Crystal; Symmetry; Case; Functional; Remark; Result
freestanding Hf0.5Zr0.5O2 membrane with (001) faces and 6 cation layers, derived from the monoclinic P21/c polymorph; -; Hf and Zr in alternate planes, 2×1 cell, bare, doped with 2 La for Hf and 1 O vacancy per 53 Å² cell, dopants in the middle layers; one-shot HSE06 on r2SCAN+rVV10 orbitals and geometries; not checked against measurements; La solution energy with hexagonal La2O3 as reactant and monoclinic HfO2 as product 0.417 eV per La
amorphous In-Ga-Zn oxide (In:Ga:Zn = 1:2:1); -; H on metal at an O vacancy holding two H (charge 0); LAK on r2SCAN geometries; "such values missed their lab check, which had only other elements; a learned potential made the glass; some sites include a lasting rearrangement of the glass"; "mean magnitude of the ²H quadrupolar coupling constant C_Q over 16 sites 0.070 MHz; smallest ²H NMR quadrupolar coupling magnitude C_Q in a set of 16 sites 0.042 MHz; ²H C_Q magnitude (max. of 16 sites) 0.103 MHz; variability (1 SD) in the magnitude of the ²H QCC (C_Q) across 16 sites 0.018 MHz; ²H NQCC magnitude abs(C_Q), averaged over the 6 sites where it is bonded to 1 Ga and 1 Zn 0.080 MHz; ²H NQCC magnitude abs(C_Q), averaged over the 3 sites where it is bonded to 1 In and 1 Ga 0.063 MHz"
α-quartz SiO2; -; phosphorus-tin pair (PSi–SnSi), charge 0, spin 1/2, about C1 symmetry, nucleus: Si with 4 O at 1.59 to 1.63 Å, 3.34 Å from the atom with the most spin; PBEsol on HSE06 geometries; the isotropic part lacks core polarization; "A_iso(²⁹Si) -22.2 MHz; b(²⁹Si) (A∥ = a + 2b) -1.19 MHz"
Ni2Al3; P-3m1; Ge migration by the vacancy mechanism, starting from Ge on Ni's site and a vacancy of Ni, whose lowest pair has Ge moved to Al's site; r²SCAN; "this method missed its lab check; an upper bound"; Q at fixed vacancy concentration 2.69 eV